First-principles data

compound & space group & theory & states at the Fermi level [per eV per atom] \\
\hline
Y3FePt12 & P4/mmm, No. 123 & r²SCAN & 0.65 \\
Nb2Co2Pt & P4/mbm, No. 127 & r²SCAN & 0.45 \\
Ba2Ag3Zn4Sn & P-4m2, No. 115 & r²SCAN & 0.48 \\
Sc6SnAs2Te3 & C2/m, No. 12 & r²SCAN & 0.44 \\
MgRhIr2B & P4/mmm, No. 123 & r²SCAN & 0.40 \\
La8MgGa2 & Immm & r²SCAN & 1.22 \\
BaAuP & P63/mmc, No. 194 & r2SCAN+rVV10 & 0.078 \\
CaRuPF & P4/nmm, No. 129 & r²SCAN & 0.27 \\
La2Ru2Sn & C2/c, No. 15 & r²SCAN & 0.34 \\
La2Ir4Ge3Sb & P-4m2, No. 115 & r²SCAN & 0.35 \\
Mn3Pd3Au2 & Cmmm, No. 65 & r²SCAN & 0.20 \\
Pt2GaSi2 & P63/mmc, No. 194 & r²SCAN & 0.27 \\
BaPd4Ge & C2/m, No. 12 & r²SCAN & 0.48 \\
TiCu6Be6 & Immm, No. 71 & r²SCAN & 0.47 \\
YB2C2 & I4/mcm, No. 140 & r²SCAN & 0.15 \\
FeAs2O7 & C2, No. 5 & r2SCAN+U & 0.17 \\
Y6Zn2Sb & Immm, No. 71 & r²SCAN & 0.60 \\
Mg2PtCu & P4/mmm, No. 123 & r²SCAN & 0.33 \\
LuNi2B2 & C2/c, No. 15 & r²SCAN & 0.45 \\
SrAg2Au4 & I4/mmm, No. 139 & r²SCAN & 0.33 \\
Zr4PdPt3 & Pm, No. 6 & r²SCAN & 0.65 \\
NiRuGa2 & Fm-3m & r²SCAN & 0.44 \\
Hf2S & P63/mmc & r²SCAN & 0.37 \\
CaHf2TiN4 & Imma, No. 74 & r²SCAN & 0.29 \\